DFT results

According to transition-state theory on r2SCAN+rVV10, one Ne atom in SiO2 (amorphous) (bottleneck geometry for a single cell: centre to nearest atom of the empty glass 2.26 Å, ring composition 7 Si and 7 O, shortest guest–glass separation Ne···O 2.43 Å) (remark: not checked against measurements; a learned potential made the glass; uncertain by an order of magnitude or more) has a log10 of the permeability in mol/(m s Pa) (that cell's, dilute gas, 25 °C) of -18.5, a log10 of the permeability in mol/(m s Pa) (that cell's, dilute gas, 200 °C) of -16.8, a log10 of the permeability in mol/(m s Pa) (that cell's, dilute gas, 400 °C) of -15.8 and a log10 of the permeability in mol/(m s Pa) (that cell's, dilute gas, 900 °C) of -14.9.